At the r2SCAN on r2SCAN+rVV10 geometries level, a freestanding (001)-oriented HfO2 thin film 6 cation layers thick, cut from the ferroelectric orthorhombic Pca2_1 phase (polar c axis, 2 H2O adsorbed on each surface per 26 Å² cell, surfaces labeled by the as-cut polarization) (remark: not checked against measurements; the film left that phase as it relaxed, and what it became depends on the search; sensitive to the arrangement of H) shows an E_vac(P+ face) − E_vac(P− face) of 0.01 eV.

According to PBEsol on r2SCAN+rVV10 geometries, a freestanding (111)-oriented ZrO2 thin film 5 cation layers thick, cut from the ferroelectric orthorhombic Pca2_1 phase (polar axis along c, 2 O replaced by NH on each surface per 46 Å² cell) (remark: not checked against measurements; sensitive to the arrangement of H) has an E_vac(P+ face) − E_vac(P− face) of -1.29 eV.

According to PBEsol on r2SCAN+rVV10 geometries, a freestanding (001)-oriented Hf0.5Zr0.5O2 thin film 6 cation layers thick, cut from the ferroelectric orthorhombic Pca2_1 phase (polar axis: c, cation order: alternating Hf/Zr planes, cell: 1×2 (53 Å²), adsorbates per cell: 3 OH⁻ (positive face) and 3 H⁺ (negative face)) (remark: not checked against measurements; sensitive to the arrangement of H) has an E_vac(P+ face) − E_vac(P− face) of 0.62 eV.